DFT results

* In1 Li1 O4 Sn1 in P4122: r2SCAN+rVV10 mass per unit volume 5.99 g/cm^3, energy relative to the most stable decomposition products 57 meV per atom, E_coh per atom 4.68 eV per atom